Simulation summary

Compound; System; Functional; Remark; Result
V_O near the amorphous-Al₂O₃/ZnO(112̄0) interface; 2.3 Å into the ZnO from interface 1, total charge 0, reaction: the O vacancy + H2 → 2 H on its cations; r2SCAN+rVV10; "one path at one site in one model; not checked against measurements"; "EIS relative to neutral site + H₂(g) 1.61 eV; energy of the final state with respect to the neutral site plus free H₂ 0.49 eV"
O-vacancy defect near the HfO₂(100) (orthorhombic)/SiO₂ (amorphous) interface; 3.0 Å into the orthorhombic HfO2 from interface 1, total charge 0, reaction: among the atoms of the O vacancy + H2, a step that breaks Hf-H and forms Hf-H and Hf-H; r2SCAN; "one path at one site in one model; the start was held apart, and is no minimum; not checked against measurements"; EIS relative to neutral site + H₂(g) -0.54 eV
an O vacancy near the interface of amorphous SiO2 on β-Ga2O3(-201); 6.1 Å into the β-Ga2O3 from interface 1, total charge 0, reaction: the O vacancy + H2 → 2 H on its cations; r2SCAN+rVV10; "one path at one site in one model; the H2 is bound to the site; the start is hardly a minimum; not checked against measurements"; EIS relative to neutral site + H₂(g) 2.13 eV
regular Al–O bond in the interfacial region of Al₂O₃ on 4H-SiC(0001); 1.3 Å into the amorphous Al2O3 from interface 1, the Si face, (0001), of 4H-SiC against Al2O3, total charge 0, reaction: Al-O + H2 → Al-H + H-O; r2SCAN+rVV10; "one path at one site in one model; the bonds that change differ from those named; not checked against measurements"; "EIS relative to neutral site + H₂(g) 0.48 eV; saddle-point energy relative to the neutral site and H₂ at infinite separation 1.68 eV; energy of the final state with respect to the neutral site plus free H₂ 1.34 eV"